Computed values

Q: What does r2SCAN, of the electrons alone, at long wavelengths give for hexagonal Na3TeF [No. 194]?
A: The RI is 1.953 and the birefringence is 0.127.

Task: estimate the r2SCAN, of the electrons alone, at long wavelengths result for Li2CN2 [R-3m].
Answer: RI 1.676 and birefringence 0.429

Q: What does r2SCAN, of the electrons alone, at long wavelengths give for BaMg3S4 [Pm]?
A: The RI is 1.977 and the birefringence is 0.038.

Q: What does r2SCAN, of the electrons alone, at long wavelengths give for monoclinic Sr2ZnTeO6 [No. 12]?
A: The RI is 1.981 and the birefringence is 0.013.

Task: estimate the r2SCAN, of the electrons alone, at long wavelengths result for orthorhombic cesium phosphate [No. 59].
Answer: RI 1.655 and birefringence 0.014

Task: estimate the r2SCAN, of the electrons alone, at long wavelengths result for KB2F7 [C2].
Answer: RI 1.304 and birefringence 0.018

Task: estimate the r2SCAN, of the electrons alone, at long wavelengths result for rhombohedral sodium niobate [No. 160].
Answer: RI 2.177 and birefringence 0.092

Q: What does r2SCAN, of the electrons alone, at long wavelengths give for LiMgVO4 [I212121]?
A: The RI is 1.754 and the birefringence is 0.040.

Task: estimate the r2SCAN, of the electrons alone, at long wavelengths result for Ag2TaVO6 [Pmc21].
Answer: RI 2.472 and birefringence 0.276

Q: What does r2SCAN, of the electrons alone, at long wavelengths give for TaO(PO4) [P4/n]?
A: The RI is 1.928 and the birefringence is 0.053.

Task: estimate the r2SCAN, of the electrons alone, at long wavelengths result for rhombohedral lead zirconate [No. 161].
Answer: RI 2.350 and birefringence 0.053
In the lab, PbZrO3 (Pbam) shows a refractive index of 2.18 (at 589 nm, middle principal value).

Task: estimate the r2SCAN, of the electrons alone, at long wavelengths result for CsNb3O6(SeO3)(TeO3) [P63].
Answer: RI 2.034 and birefringence 0.273

Q: What does r2SCAN, of the electrons alone, at long wavelengths give for Na2SrTa2O7 [I4/mmm]?
A: The RI is 1.993 and the birefringence is 0.119.

Q: What does r2SCAN, of the electrons alone give for rhombohedral sodium nitrate [No. 155]?
A: The RI is 1.478 and the birefringence is 0.214.
In the lab, NaNO3 (calcite type, R-3c) shows a size of the birefringence of 0.25 (single crystal, optically negative). In the lab, NaNO3 (nitratine, R-3c) shows a refractive index of 1.5 (at 589 nm, mean refractive index).

Task: estimate the r2SCAN, of the electrons alone, at long wavelengths result for c-sodium thioantimonate.
Answer: RI 2.090 and birefringence 0.000

Q: What does r2SCAN, of the electrons alone, at long wavelengths give for LiSbF6 [R-3]?
A: The RI is 1.424 and the birefringence is 0.001.

Task: estimate the r2SCAN, of the electrons alone, at long wavelengths result for Na4WO5 [P-1].
Answer: RI 1.784 and birefringence 0.089

Task: estimate the r2SCAN, of the electrons alone, at long wavelengths result for rhombohedral Li2TaSbO6 [No. 146].
Answer: RI 2.054 and birefringence 0.043

Task: estimate the r2SCAN, of the electrons alone, at long wavelengths result for orthorhombic La2(CN2)NCl [No. 65].
Answer: RI 2.175 and birefringence 0.097

Task: estimate the r2SCAN, of the electrons alone, at long wavelengths result for langasite-type La3Ga5ZrO14.
Answer: RI 1.966 and birefringence 0.027

Q: What does r2SCAN, of the electrons alone give for rhombohedral Tl2BiInS4 [No. 166]?
A: The RI is 3.255 and the birefringence is 0.167.

Task: estimate the r2SCAN, of the electrons alone, at long wavelengths result for orthorhombic Ca2BiVO6 [No. 36].
Answer: RI 1.962 and birefringence 0.165

Task: estimate the r2SCAN, of the electrons alone, at long wavelengths result for monoclinic Rb3TaO4 [No. 8].
Answer: RI 1.577 and birefringence 0.026

Q: What does r2SCAN, of the electrons alone, at long wavelengths give for monoclinic TiGeO4 [No. 14]?
A: The RI is 2.358 and the birefringence is 0.162.